Calculated properties

Task: estimate the ωB97M-V//ωB97X-D3(BJ) result for the protonolysis reaction BBr<sub>3</sub>(g) + CH<sub>3</sub>OH(g) → BBr<sub>2</sub>OCH<sub>3</sub>(g) + HBr(g) (remark: this method missed its lab check on activation energies).
Answer: activation enthalpy at 298 K (from separated reactants, singlet path) 5.8 kJ/mol